Compound; Case; Functional; Remark; Result
a-InGaZnO (In:Ga:Zn = 3:2:1); In atom (bonded to 5 O at 2.07 to 2.30 Å), no defects, quench #6; r2SCAN with semicore states; "such values missed their lab check, which had only other elements; a learned potential made the glass"; indium-115 quadrupolar coupling C_Q 264 MHz
amorphous indium gallium oxide with an atomic In:Ga ratio of 2:1; "In atom (bonded to 6 O; 3.26 Å from the defect) at an O vacancy holding one H (charge +1; as H on metal; the missing O was bonded to 1 In and 2 Ga; nearest metals Ga at 1.8 Å, Ga at 2.0 Å, In at 2.6 Å, In at 3.3 Å and In at 3.3 Å)"; r2SCAN; "such values missed their lab check, which had only other elements; a learned potential made the glass"; "indium-115 quadrupolar coupling C_Q -168 MHz; electric-field-gradient (EFG) asymmetry η 0.69"
amorphous indium zinc oxide with an atomic In:Zn ratio of 1:2; "In atom (bonded to 5 O and 1 H; to 6 O without the defect; 2.13 Å from the defect) at an O vacancy holding one H (charge -1; as H on metal; the missing O was bonded to 3 In and 2 Zn; nearest metals In at 1.8 Å, Zn at 2.1 Å, In at 2.3 Å, In at 2.8 Å and Zn at 2.9 Å)"; HSE06 on r2SCAN geometries; "such values missed their lab check, which had only other elements; a learned potential made the glass; it may ionize in a larger cell; metals trap two of the electrons, and in HSE06 such forms are almost never as stable as charge +1"; indium-115 quadrupolar coupling C_Q 198 MHz
a-InGaZnO (In:Ga:Zn = 2:1:2); "In atom (bonded to 6 O; 3.85 Å from the defect) at an O vacancy holding one H (charge +1; as H on metal; the missing O was bonded to 1 In, 1 Ga and 1 Zn; nearest metals Ga at 1.9 Å, Zn at 2.2 Å, Zn at 2.7 Å, In at 3.0 Å and Ga at 3.7 Å)"; r2SCAN; "such values missed their lab check, which had only other elements; a learned potential made the glass; the sign means little, as η is near 1"; "indium-115 quadrupolar coupling C_Q -157 MHz; electric-field-gradient (EFG) asymmetry η 0.91"
amorphous indium zinc oxide with an atomic In:Zn ratio of 2:1; "In atom (bonded to 6 O; 3.83 Å from the defect) at interstitial H (charge -1; as a hydroxyl; nearest metals Zn at 2.1 Å, Zn at 2.4 Å, In at 2.7 Å, In at 2.8 Å and In at 2.9 Å)"; HSE06 on r2SCAN geometries; "such values missed their lab check, which had only other elements; a learned potential made the glass; it may ionize in a larger cell; metals trap two of the electrons, and in HSE06 such forms are almost never as stable as charge +1"; indium-115 quadrupolar coupling C_Q 130 MHz
a-InGaZnO (In:Ga:Zn = 2:1:1); "In atom (with a share of the trapped electrons; neighbours O at 2.17, 2.21, 2.25 and 2.44 Å; nearest metal Ga at 3.18 Å; 4.09 Å from the defect) at interstitial H (charge -1; as a hydroxyl; nearest metals Ga at 2.2 Å, Zn at 2.3 Å, In at 2.4 Å, In at 3.0 Å and In at 3.0 Å)"; HSE06 on r2SCAN geometries; "such values missed their lab check, which had only other elements; a learned potential made the glass; it may ionize in a larger cell; metals trap two of the electrons, and in HSE06 such forms are almost never as stable as charge +1"; "indium-115 quadrupolar coupling C_Q -140 MHz; electric-field-gradient (EFG) asymmetry η 0.39"
amorphous indium zinc oxide with an atomic In:Zn ratio of 5:1; "In atom (bonded to 6 O; 2.86 Å from the defect) at interstitial H (charge -1; as a hydroxyl; nearest metals In at 2.5 Å, In at 2.5 Å, In at 2.6 Å, In at 2.9 Å and In at 2.9 Å)"; HSE06 on r2SCAN geometries; "such values missed their lab check, which had only other elements; a learned potential made the glass; the structure isn't a minimum in HSE06; it may ionize in a larger cell; metals trap two of the electrons, and in HSE06 such forms are almost never as stable as charge +1; includes a lasting rearrangement of the glass"; indium-115 quadrupolar coupling C_Q 407 MHz
amorphous indium zinc oxide with an atomic In:Zn ratio of 1:1; "In atom (bonded to 5 O; 2.91 Å from the defect) at an O vacancy (charge 0; the missing O was bonded to 1 In and 3 Zn; nearest metals In at 1.9 Å, Zn at 2.0 Å, Zn at 2.3 Å, Zn at 2.4 Å and In at 2.9 Å)"; r2SCAN; "such values missed their lab check, which had only other elements; a learned potential made the glass; it may ionize in a larger cell"; "indium-115 quadrupolar coupling C_Q 293 MHz; electric-field-gradient (EFG) asymmetry η 0.21"
a-InGaZnO (In:Ga:Zn = 4:1:1); In atom (bonded to 5 O at 2.00 to 2.33 Å), no defects, quench #6; LAK on r2SCAN geometries; "such values missed their lab check, which had only other elements; a learned potential made the glass"; indium-115 quadrupolar coupling C_Q 266 MHz
a-InGaZnO (In:Ga:Zn = 3:1:1); "In atom (bonded to 5 O; to 6 O without the defect; 2.91 Å from the defect) at interstitial H (charge -1; as a hydroxyl; nearest metals Zn at 2.5 Å, Ga at 2.7 Å, In at 2.7 Å, Zn at 2.7 Å and In at 2.9 Å)"; r2SCAN; "such values missed their lab check, which had only other elements; a learned potential made the glass; it may ionize in a larger cell; metals trap two of the electrons, and in HSE06 such forms are almost never as stable as charge +1"; "indium-115 quadrupolar coupling C_Q -171 MHz; electric-field-gradient (EFG) asymmetry η 0.36"
amorphous indium gallium oxide with an atomic In:Ga ratio of 3:1; In atom (bonded to 6 O at 2.03 to 2.52 Å), no defects, quench #8; LAK on r2SCAN geometries; "such values missed their lab check, which had only other elements; a learned potential made the glass"; indium-115 quadrupolar coupling C_Q -371 MHz
a-InGaZnO (In:Ga:Zn = 5:1:6); In atom (bonded to 6 O at 2.14 to 2.32 Å), no defects, quench #5; LAK on r2SCAN geometries; "such values missed their lab check, which had only other elements; a learned potential made the glass"; indium-115 quadrupolar coupling C_Q 159 MHz
a-InGaZnO (In:Ga:Zn = 1:2:1); In atom (bonded to 6 O at 2.11 to 2.38 Å) (the lower in coupling of 2 such), no defects, quench #7; r2SCAN with semicore states; "such values missed their lab check, which had only other elements; a learned potential made the glass"; indium-115 quadrupolar coupling C_Q 150 MHz
a-InGaZnO (In:Ga:Zn = 2:1:3); "In atom (neighbours O at 2.13, 2.16, 2.18, 2.23 and 2.26 Å; H at 1.96 Å; nearest metal Zn at 3.08 Å; 1.96 Å from the defect) at an O vacancy holding two H (charge 0; as two H on metals; the missing O was bonded to 3 In and 1 Zn; nearest metals In at 2.0 Å, In at 2.1 Å, Zn at 2.5 Å, In at 2.6 Å and Zn at 3.2 Å)"; LAK on r2SCAN geometries; "such values missed their lab check, which had only other elements; a learned potential made the glass"; "indium-115 quadrupolar coupling C_Q 114 MHz; electric-field-gradient (EFG) asymmetry η 0.78"
a-InGaZnO (In:Ga:Zn = 10:1:1); "In atom (bonded to 5 O; 3.40 Å from the defect) at an O vacancy with one H 2.3 Å away (charge -1; as H on metal; the missing O was bonded to 3 In; the metals nearest to the vacant site are In at 1.5 Å, In at 1.9 Å, In at 2.3 Å, In at 3.1 Å and In at 3.5 Å)"; r2SCAN; "such values missed their lab check, which had only other elements; a learned potential made the glass; it may ionize in a larger cell; metals trap two of the electrons, and in HSE06 such forms are almost never as stable as charge +1"; "indium-115 quadrupolar coupling C_Q 137 MHz; electric-field-gradient (EFG) asymmetry η 0.67"
amorphous indium gallium oxide with an atomic In:Ga ratio of 1:2; "In atom (bonded to 5 O; 3.99 Å from the defect) at an O vacancy (charge 0; the missing O was bonded to 2 In and 1 Ga; nearest metals Ga at 1.5 Å, In at 1.8 Å, In at 2.3 Å, Ga at 3.4 Å and Ga at 3.4 Å)"; LAK on r2SCAN geometries; "such values missed their lab check, which had only other elements; a learned potential made the glass"; indium-115 quadrupolar coupling C_Q 158 MHz
amorphous In2O3; "In atom (bonded to 6 O; 3.12 Å from the defect) at an O vacancy holding one H (charge +1; as H on metal; the missing O was bonded to 3 In; nearest metals In at 2.1 Å, In at 2.2 Å, In at 2.3 Å, In at 3.1 Å and In at 3.2 Å)"; r2SCAN; "such values missed their lab check, which had only other elements; a learned potential made the glass"; "indium-115 quadrupolar coupling C_Q -121 MHz; electric-field-gradient (EFG) asymmetry η 0.51"
amorphous In-Ga-Zn oxide (In:Ga:Zn = 5:1:3); "In atom (bonded to 5 O; 3.90 Å from the defect) at an O vacancy holding two H (charge +2; as one H on metal and a hydroxyl; the missing O was bonded to 2 In, 1 Ga and 1 Zn; nearest metals In at 2.2 Å, Zn at 2.2 Å, In at 2.3 Å, Ga at 2.3 Å and In at 3.4 Å)"; HSE06 on r2SCAN geometries; "such values missed their lab check, which had only other elements; a learned potential made the glass"; indium-115 quadrupolar coupling C_Q -164 MHz
amorphous InGaZnO4; "In atom (bonded to 6 O; 3.96 Å from the defect) at an O vacancy (charge +2; the missing O was bonded to 4 Zn; nearest metals Zn at 2.3 Å, Zn at 2.4 Å, Zn at 2.4 Å, Zn at 3.3 Å and Zn at 3.4 Å)"; LAK on r2SCAN geometries; "such values missed their lab check, which had only other elements; a learned potential made the glass"; indium-115 quadrupolar coupling C_Q 163 MHz
a-InGaZnO (In:Ga:Zn = 1:4:1); "In atom (bonded to 6 O; 2.82 Å from the defect) at interstitial H (charge -1; as a hydroxyl; nearest metals Ga at 2.4 Å, Ga at 2.7 Å, In at 2.8 Å, In at 3.0 Å and Ga at 3.1 Å)"; HSE06 on r2SCAN geometries; "such values missed their lab check, which had only other elements; a learned potential made the glass; metals trap two of the electrons, and in HSE06 such forms are almost never as stable as charge +1"; indium-115 quadrupolar coupling C_Q 319 MHz
amorphous indium gallium oxide with an atomic In:Ga ratio of 1:1; In atom (bonded to 5 O at 2.05 to 2.38 Å), no defects, quench #6; r2SCAN with semicore states; "such values missed their lab check, which had only other elements; a learned potential made the glass"; indium-115 quadrupolar coupling C_Q -94 MHz
a-InGaZnO (In:Ga:Zn = 2:3:1); In atom (bonded to 5 O at 2.06 to 2.22 Å), no defects, quench #4; LAK on r2SCAN geometries; "such values missed their lab check, which had only other elements; a learned potential made the glass; the sign means little, as η is near 1"; indium-115 quadrupolar coupling C_Q 133 MHz
amorphous indium zinc oxide with an atomic In:Zn ratio of 1:3; "In atom (bonded to 6 O; 2.74 Å from the defect) at interstitial H (charge +1; as a hydroxyl; nearest metals Zn at 2.3 Å, Zn at 2.4 Å, In at 2.7 Å, Zn at 2.9 Å and Zn at 3.2 Å)"; LAK on r2SCAN geometries; "such values missed their lab check, which had only other elements; a learned potential made the glass; includes a lasting rearrangement of the glass"; indium-115 quadrupolar coupling C_Q 253 MHz